Q: What does DFT (r2SCAN) give for pyrite-type PtP2 (Pa-3, No. 205)?
A: The wavenumber of the most intense infrared band is 299 1/cm, the band strength A of the most intense IR absorption is 378 km/mol, the total IR intensity is 742 km/mol and the highest LO frequency of the IR-active modes is 384 1/cm.

Q: What does DFT (r2SCAN) give for YAgCr2O8 (I-4, No. 82)?
A: The rms thermal displacement of O atoms parallel to c at 298 K is 0.102 Å and the 298 K rms displacement ⟨u_⊥c²⟩^(1/2) of oxygen atoms is 0.097 Å.

Task: estimate the DFT (r2SCAN) result for ordered W0.75Mo0.25 (Fm-3m, No. 225).
Answer: averaged W self-IFC 289 N/m and averaged Mo self-IFC 279 N/m

Task: estimate the DFT (r2SCAN) result for DyZn12 (I4/mmm, No. 139).
Answer: energy below which phonons contribute half of the electrical resistivity at 77 K 10 meV

Q: What does r2SCAN with spin–orbit coupling give for p-type transport in Ba2Ag2HfSe5 (C2/m, No. 12) (remark: The undoped crystal's own electrons and holes change the coefficient by 10 μV/K or more up to 10¹⁸ per cm³ at 600 K and up to 10¹⁹ at 900 K, and the second set's often at heavier doping and lower temperature too. Those values, of which some even have their sign reversed, hang on the gap, and on giving electrons and holes the same relaxation time. r2SCAN usually makes a gap too narrow. HSE06 gives these bands a gap of 0.85 eV)?
A: The Seebeck coefficient at 600 K and a carrier concentration of 1e+18 cm⁻³ is 294 μV K⁻¹, the Seebeck coefficient at 600 K and a carrier concentration of 1e+19 cm⁻³ is 302 μV K⁻¹, the Seebeck coefficient at 600 K and a carrier concentration of 1e+20 cm⁻³ is 137 μV K⁻¹ and the Seebeck coefficient at 600 K and a carrier concentration of 1e+21 cm⁻³ is 60 μV K⁻¹.

Q: What does HSE06 with spin–orbit coupling give for p-type transport in SrZn2As2 (P-3m1, No. 164)?
A: The Seebeck coefficient at 300 K and a carrier concentration of 1e+18 cm⁻³ is 348 μV K⁻¹, the Seebeck coefficient at 300 K and a carrier concentration of 1e+19 cm⁻³ is 184 μV K⁻¹ and the Seebeck coefficient at 300 K and a carrier concentration of 1e+20 cm⁻³ is 77 μV K⁻¹.

Q: What does DFT (r2SCAN) give for B19 TiAu martensite (calculated at 300 K)?
A: The 3rd-order/2nd-order force ratio in percent for thermal displacements with classical statistics is 19, the percentage of the inverse lifetime of heat-carrying phonons due to four-phonon collisions is 12 and the percentage contribution of tunneling to thermal conductivity is 1.

Q: What does DFT (r2SCAN) give for triclinic ZnMoO4?
A: The most intense Raman peak is 978 1/cm, the percentage of the total Raman spectral area in the strongest line is 20, the Raman scattering efficiency S of the strongest mode is 220 ×10⁻⁹ per cm per sr, the Raman efficiency (total) is 1100 ×10⁻⁹ per cm per sr and the average ion-clamped dielectric constant is 3.55.

Q: What does HSE06 with spin–orbit coupling give for conduction electrons in Ba3MoO6 (C2/m, No. 12)?
A: The Seebeck coefficient at 900 K and a carrier concentration of 1e+18 cm⁻³ is -706 μV K⁻¹, the Seebeck coefficient at 900 K and a carrier concentration of 1e+19 cm⁻³ is -508 μV K⁻¹, the Seebeck coefficient at 900 K and a carrier concentration of 1e+20 cm⁻³ is -315 μV K⁻¹ and the Seebeck coefficient at 900 K and a carrier concentration of 1e+21 cm⁻³ is -141 μV K⁻¹.

Q: What does HSE06 with spin–orbit coupling give for p-type transport in Li6Nb2O7 (P-1, No. 2)?
A: The Seebeck coefficient at 600 K and a carrier concentration of 1e+18 cm⁻³ is 732 μV K⁻¹, the Seebeck coefficient at 600 K and a carrier concentration of 1e+19 cm⁻³ is 534 μV K⁻¹, the Seebeck coefficient at 600 K and a carrier concentration of 1e+20 cm⁻³ is 336 μV K⁻¹ and the Seebeck coefficient at 600 K and a carrier concentration of 1e+21 cm⁻³ is 143 μV K⁻¹.

Task: estimate the DFT (r2SCAN) result for Fe3C (P6322).
Answer: site-projected magnetic moment of Fe 2.31 μ_B and site-projected magnetic moment of C -0.18 μ_B

Task: estimate the DFT (r2SCAN) result for CaAl2O4 (P21/m, No. 11).
Answer: isotropic average of the static dielectric tensor 9.8, mean energy ⟨ħω⟩ of the polar phonon modes 87 meV and ⟨ħω_ph⟩ 55 meV

Task: estimate the DFT (r2SCAN) result for TaFeRuAl (F-43m, No. 216).
Answer: ⟨ħω_LO⟩ 37 meV

Q: What does DFT (r2SCAN) give for DyNiGe (Pnma, No. 62)?
A: The electron-phonon resistivity at 300 K is 43.0 micro-ohm cm.

Q: What does r2SCAN+U give for BiMg2MnO6 (R3, No. 146)?
A: The one-dimensional r.m.s. amplitude of vibration of bismuth atoms at 298 K is 0.063 Å, the one-dimensional r.m.s. amplitude of vibration of magnesium atoms at 298 K is 0.071 Å, the one-dimensional r.m.s. amplitude of vibration of manganese atoms at 298 K is 0.055 Å and the one-dimensional r.m.s. amplitude of vibration of oxygen atoms at 298 K is 0.074 Å.

Q: What does r2SCAN with spin–orbit coupling give for rock-salt HfC (Fm-3m, No. 225) (remark: The undoped crystal's own electrons and holes change the coefficient by 10 μV/K or more up to 10²¹ per cm³ at 300 K, up to 10²¹ at 600 K and up to 10²¹ at 900 K, and the second set's often at heavier doping and lower temperature too. Those values, of which some even have their sign reversed, hang on the overlap, and on giving electrons and holes the same relaxation time. r2SCAN can close a real gap. HSE06 gives these bands no gap)?
A: The n_i at 300 K is 1.2e+21 per cm³, the n_i at 600 K is 1.3e+21 per cm³ and the n_i at 900 K is 1.3e+21 per cm³.

Q: What does r2SCAN+U give for La4MnSi3O13 (P63, No. 173) (calculated at 300 K)?
A: The median free path of the heat carriers is 20 nm, the median group velocity of heat-carrying phonons is 2.8 km s⁻¹ and the median phonon lifetime (heat-carrying modes) is 6.9 ps.

Q: What does DFT (r2SCAN) give for Ag3BiS3 (R3c, No. 161) (remark: without LO-TO splitting)?
A: The highest phonon wavenumber at q = 0 (without LO–TO splitting) is 312 1/cm.

Task: estimate the r2SCAN+rVV10 result for leiteite ZnAs2O4 (calculated at 300 K).
Answer: 3rd-order/2nd-order force ratio in percent for thermal displacements with classical statistics 16, percentage of the inverse lifetime of heat-carrying phonons due to four-phonon collisions 11 and percentage contribution of tunneling to thermal conductivity 7

Q: What does r2SCAN with spin–orbit coupling give for p-type transport in KPF6 (R-3, No. 148) (remark: The holes are so heavy that they may hop rather than move in bands, which the calculation assumes)?
A: The Seebeck coefficient at 600 K and a carrier concentration of 1e+18 cm⁻³ is 836 μV K⁻¹, the Seebeck coefficient at 600 K and a carrier concentration of 1e+19 cm⁻³ is 638 μV K⁻¹, the Seebeck coefficient at 600 K and a carrier concentration of 1e+20 cm⁻³ is 440 μV K⁻¹ and the Seebeck coefficient at 600 K and a carrier concentration of 1e+21 cm⁻³ is 245 μV K⁻¹.

Task: estimate the r2SCAN+U result for GaCrMoO6 (P42nm, No. 102) (calculated at 600 K).
Answer: median free path of the heat carriers 13 nm, median group velocity of heat-carrying phonons 4.1 km s⁻¹ and median phonon lifetime (heat-carrying modes) 2.1 ps

Q: What does DFT (r2SCAN) give for SrTiSi3O9 (P-6c2, No. 188) (calculated at 600 K)?
A: The lattice thermal conductivity (k_L) is 2.0 W/m-K, the lattice thermal conductivity κ_pure of isotopically pure material is 2.0 W/m-K, the lattice thermal conductivity κ_L for 100 nm grains is 1.9 W/m-K, the phonon thermal diffusivity is 0.71 mm²/s, the C_V/V is 2.79 MJ/(m³ K) and the heat-capacity-weighted anharmonic linewidth (% of frequency) is 4.5.

Q: What does r2SCAN with spin–orbit coupling give for conduction electrons in SiO2 (Cc, No. 9)?
A: The Seebeck coefficient at 900 K and a carrier concentration of 1e+18 cm⁻³ is -561 μV K⁻¹, the Seebeck coefficient at 900 K and a carrier concentration of 1e+19 cm⁻³ is -364 μV K⁻¹ and the Seebeck coefficient at 900 K and a carrier concentration of 1e+20 cm⁻³ is -178 μV K⁻¹.

Q: What does DFT (r2SCAN) give for Na3AsS3 (P213, No. 198)?
A: The average vibrational frequency of the sodium atoms is 142 1/cm, the average vibrational frequency of the arsenic atoms is 170 1/cm and the average vibrational frequency of the sulfur atoms is 198 1/cm.

Task: estimate the r2SCAN with spin–orbit coupling result for p-type transport in monoclinic AlNbO4.
Answer: Seebeck coefficient at 600 K and a carrier concentration of 1e+18 cm⁻³ 819 μV K⁻¹, Seebeck coefficient at 600 K and a carrier concentration of 1e+19 cm⁻³ 620 μV K⁻¹, Seebeck coefficient at 600 K and a carrier concentration of 1e+20 cm⁻³ 422 μV K⁻¹ and Seebeck coefficient at 600 K and a carrier concentration of 1e+21 cm⁻³ 228 μV K⁻¹

Q: What does r2SCAN+rVV10 give for SrSeS2 (C2/c, No. 15) (remark: has imaginary modes; without LO-TO splitting)?
A: The highest phonon wavenumber at q = 0 (without LO–TO splitting) is 383 1/cm.

Task: estimate the r2SCAN+U and HSE06 result for RbW3Cl9 (P-3).
Answer: static dielectric constant 6.0

Task: estimate the r2SCAN with spin–orbit coupling result for p-type transport in ilmenite-type AgSbO3 (remark: The undoped crystal's own electrons and holes change the coefficient by 10 μV/K or more up to 10¹⁹ per cm³ at 600 K and up to 10²⁰ at 900 K, and the second set's often at heavier doping and lower temperature too. Those values, of which some even have their sign reversed, hang on the gap, and on giving electrons and holes the same relaxation time. r2SCAN usually makes a gap too narrow. HSE06 gives these bands a gap of 1.79 eV).
Answer: Seebeck coefficient at 600 K and a carrier concentration of 1e+18 cm⁻³ 71 μV K⁻¹, Seebeck coefficient at 600 K and a carrier concentration of 1e+19 cm⁻³ 605 μV K⁻¹, Seebeck coefficient at 600 K and a carrier concentration of 1e+20 cm⁻³ 425 μV K⁻¹ and Seebeck coefficient at 600 K and a carrier concentration of 1e+21 cm⁻³ 226 μV K⁻¹

Task: estimate the r2SCAN+U result for ZnMnAsO6 (P-31c, No. 163) (remark: may be too low, without LO-TO splitting).
Answer: highest lattice vibrational frequency 706 1/cm

Task: estimate the r2SCAN with spin–orbit coupling result for holes in CdInSbS (R3m) (remark: The undoped crystal's own electrons and holes change the coefficient by 10 μV/K or more up to 10¹⁹ per cm³ at 300 K, up to 10¹⁹ at 600 K and up to 10²⁰ at 900 K, and the second set's often at heavier doping and lower temperature too. Those values hang on the gap, and on giving electrons and holes the same relaxation time. r2SCAN usually makes a gap too narrow. HSE06 gives these bands a gap of 0.04 eV).
Answer: Seebeck coefficient at 300 K and a carrier concentration of 1e+18 cm⁻³ 58 μV K⁻¹, Seebeck coefficient at 300 K and a carrier concentration of 1e+19 cm⁻³ 123 μV K⁻¹ and Seebeck coefficient at 300 K and a carrier concentration of 1e+20 cm⁻³ 57 μV K⁻¹

Q: What does DFT (r2SCAN) give for tau7-Fe2Al3Si3?
A: The Si a-axis RMS displacement at 298 K is 0.068 Å, the u_rms(Si) along b at 298 K is 0.095 Å and the rms thermal displacement of Si atoms parallel to c at 298 K is 0.065 Å.

Task: estimate the hybrid DFT (HSE06) result for the Y 3d5/2 core level of SrY2O4 (Pnma).
Answer: binding energy relative to the valence band maximum 152.90 eV